DFT results

perovskite modification of LaScO3, epitaxial (001) film, -2% in-plane biaxial strain, P21/m symmetry, axes apc ≤ bpc by PBEsol on r2SCAN+rVV10 geometries (remark: not checked against measurements) -> average Born effective charge of La along the a axis 4.28 e, average Born effective charge of La along the b axis 3.98 e, mean cc component of the Born effective charge tensor of La 4.37 e, average Born effective charge of Sc along the a axis 4.14 e, average Born effective charge of Sc along the b axis 4.09 e, mean cc component of the Born effective charge tensor of Sc 3.95 e
perovskite modification of LaAlO3, (111)-oriented film under 0% biaxial strain, space group C2/c, pseudocubic setting with a ≤ b ≤ c by PBEsol on r2SCAN+rVV10 geometries (remark: not checked against measurements; its symmetry isn't settled) -> average Born effective charge of La along the a axis 4.37 e, average Born effective charge of La along the b axis 4.47 e, mean cc component of the Born effective charge tensor of La 4.48 e, average Born effective charge of Al along the a axis 2.92 e, average Born effective charge of Al along the b axis 2.91 e, mean cc component of the Born effective charge tensor of Al 2.91 e